Computed values

- monoclinic HfSSe(001) surface [P2$_{1}$/m, monoclinic]: r2SCAN+rVV10 surface energy 0.1 J/m²